Compound	Functional	Remark	Separation work [J m⁻²]
I4/mcm Hf2Ge(211) on P2/c MgWO4(010)	r2SCAN+rVV10	this method failed a lab check: work of separation	1.46